| crystal | system | functional | remark | shortest Mo–Mo nearest-neighbor distance [angstrom] | Mo–Co distance of closest approach [angstrom] | shortest Co–Co nearest-neighbor distance [angstrom] |
|---|---|---|---|---|---|---|
| Co65Mo35 with an amorphous structure | melt-quenched, begun with parallel moments | DFT-PBEsol | a learned potential made the glass | 2.45 | 2.24 | 2.18 |